Within SevenNet-0 (machine-learned potential), Nb6AlIn (No. 200) is found to have an arithmetic mean of the Voigt and Reuss shear moduli of 48.64 GPa, an E_Hill of 132.0 GPa, a highest phonon frequency at q = 0 for the cell used in the calculation of 243.8 cm⁻¹, a Poisson's ratio from the Hill-averaged bulk and shear moduli of 0.357, an isotropic aggregate VP of 5.273 km/s and a transverse sound velocity vt of the polycrystalline aggregate of 2.485 km/s.
Within rev-vdW-DF2, a substitutional Cu impurity at the Ge site in GeSb2S2Te2 (No. 160) (1/4 substitution) is found to have a calculated HOMO-LUMO gap of 0.000 eV.
Within DFT (PBEsol), a substitutional Nb impurity at the Hf site in anatase HfO2 (1/10 substitution) is found to have a calculated max. energy gap near EF of 3.639 eV and a calculated HOMO-LUMO gap of 0.258 eV. Experiment gives HfO2 (phase not stated) a band gap of 6.0 eV (gate dielectric).
The (0 1 0) facet of Zr4CrN5 (No. 71) (6.8 Å thick layer) was studied in HSE06 hybrid DFT, where its largest on-site spin moment equals 2.897 Bohr magnetons.